Computed values

According to r²SCAN molecular dynamics, the recoil ejection of TiO from the surface of initially adsorbate-free TiN(100) slab with O added at an areal density of 8.4 nm⁻² (outward-normal kick to the whole TiO group incl. shared ligands, 5 Ti-N and 1 O-Ti bonds to the surface, Ti 1.80 Å below the highest atom, 0.71 nm² cell, 0 K, one trajectory, 13.85 eV recoil) has an outward normal displacement Δz of TiO at 83.65 fs of 3.51 Å, an outward normal displacement Δz of TiO at 104.53 fs of 4.07 Å, an outward normal displacement Δz of TiO at 124.18 fs of 4.50 Å, an outward normal displacement Δz of TiO at 152.25 fs of 5.02 Å and an outward normal displacement Δz of TiO at 183.1 fs of 5.52 Å.